Calculated properties

step MoO2Br2* + Si* → MoO2Br* + SiBr* on Si-terminated tetragonal MoSi2(112) at a pre-existing Si coverage of 16.9 per nm², surface cell area 1.24 nm² by rev-vdW-DF2 (remark: the layer has a lower arrangement that the search missed; the surface itself rearranges) -> r(Mo···Br) of the scissile bond in the transition structure 3.19 Å, Br···Si distance in the TS geometry (bond making) 2.42 Å, ν_imag of the transition state (magnitude, slab frozen) 43 cm⁻¹, net Bader charge of the adsorbate at the transition state -1.79 e, zero-point energy correction to the forward activation energy 0.00 eV